Simulation summary

zirconium hafnium nitride (Zr3HfN2) (space group Amm2), lattice fixed to that of Zr3TiN2 by DFT (r2SCAN) => N(E) within ~0.2 eV of EF 0.436 states/eV per atom, orientationally averaged unscreened plasma frequency 4.081 eV, directionally averaged resistivity–mean free path product 14.53 10⁻¹⁶ Ω m²
Fe3Ir (space group Pm-3n) by r2SCAN+SOC => N(E) within ~0.2 eV of EF 0.501 states/eV per atom, largest atomic spin magnetic moment 2.923 Bohr magnetons, maximum absolute local orbital moment 0.087 Bohr magnetons